crystal; space group; case; functional; remark; result
Mo6MgCd; P-4m2; 2 + 2 superlattice; r²SCAN+D3(BJ)-ATM+SOC; doubtful: the average over energy may be far from the value at the Fermi level itself, and can even change the other way; mean density of states in a window of roughly ±0.4 eV centred on E_F 0.709 states/eV per atom
LaCuAuGa2; I-4m2; -; DFT-HSE06; -; mean density of states in a window of roughly ±0.4 eV centred on E_F 0.453 states/eV per atom
Hf3Zr3Ge2N; #157; 1/1 SL; DFT-HSE06; -; mean density of states in a window of roughly ±0.4 eV centred on E_F 0.575 states/eV per atom
Zr4CoRh; #123; 1/1 SL; DFT-r2SCAN; -; "mean density of states in a window of roughly ±0.4 eV centred on E_F 0.834 states/eV per atom; spin polarization near E_F -0.82 %; highest spin moment of any atom 1.528 Bohr magnetons"
NaCuMnTe2; #156; -; PBEsol+U+SOC; -; computed bandgap 0.72 eV
ScAgCuIn; #216; -; WC; -; computed bandgap 0.00 eV
ZnWN2; #186; -; PET-OMat-S (machine-learned potential); -; heat of formation -0.35 eV atom⁻¹
Ni4Si; #65; -; SOGGA; -; "power reflection coefficient at 589 nm 58.09 %; n at 589 nm 2.428; extinction coefficient at 589 nm 3.379; n at 193 nm 1.272; extinction coefficient at 193 nm 1.944"